Crystal	Method	Remark	D-band centre of top-layer Ru relative to the Fermi level [eV]
Al(111) with Ru in a quarter of its top layer	r2SCAN+rVV10	the added element's arrangement is assumed	-1.17